With r2SCAN shifted to the HSE06 gap, we obtain for La2PH2I (space group P-3m1) a refractive index in the long-wavelength limit of 2.78, an electronic dielectric constant of 7.70, a 589 nm refractive index of 3.21, an optical birefringence (λ → ∞) of 0.020, an optical anisotropy Δn (589 nm) of 0.051 and a photon energy at which the direct absorption coefficient reaches 1 μm⁻¹ of 2.28 eV. Calculations on HgAg2GeO4 (space group Fmm2) with r²SCAN yield a Ge 4p PDOS per atom integrated over occupied states of 1.0, an EF-referenced center of mass of the occupied Ge 4p partial DOS of -4.75 eV, an O 2p PDOS per atom integrated over occupied states of 5.1 and an EF-referenced center of mass of the occupied O 2p partial DOS of -3.34 eV. With r²SCAN, we obtain for ZnGeAsP (space group I2_12_12_1) a Zn 3d PDOS per atom integrated over occupied states of 10, a zinc 3d band centre (filled states only, valence band top at zero) of -7.03 eV, a Ge 4s PDOS per atom integrated over occupied states of 1.3, a germanium 4s band centre (filled states only, valence band top at zero) of -9.82 eV, a Ge 4p PDOS per atom integrated over occupied states of 2.4 and an As 4s PDOS per atom integrated over occupied states of 1.7. Calculations on Y3Pt2AuIn3 (space group P-62m) with r²SCAN yield an Au–In nearest-neighbor distance of 2.82 Å, a Pt–In nearest-neighbor distance of 2.87 Å and an Y–Pt nearest-neighbor distance of 3.02 Å. Calculations on Gd2CoPo2O14S2 (space group P-1) with r2SCAN+U yield a S–O nearest-neighbor distance of 1.48 Å, a Po–O nearest-neighbor distance of 2.00 Å, a Co–O nearest-neighbor distance of 2.03 Å and a Gd–O nearest-neighbor distance of 2.25 Å. With r²SCAN, we obtain for Ca2TaPt4Ge3 (space group P-4m2) a volume of 18.8 Å³/atom. Calculations on C12H11CdN9O3 (space group C2) with r2SCAN+rVV10 shifted to the HSE06 gap yield a photon energy at which the direct absorption coefficient reaches 1 μm⁻¹ of 4.33 eV, a computed blueshift of the absorption onset from the bandgap of 0.48 eV, a photon energy at which the direct absorption coefficient reaches 10 μm⁻¹ of 4.41 eV, an optical absorption coefficient for vertical transitions at a wavelength of 589 nm of 0.00 per μm and a maximum theoretical PV efficiency for a 0.5-micrometer-thick absorber (direct absorption only) of 0.0 %. With r²SCAN, we obtain for IrHgSr2O6 (space group R-3) an effective hole mass parallel to the ab plane of 3.1 m0 and an effective hole mass along the crystallographic c axis of 2.7 m0.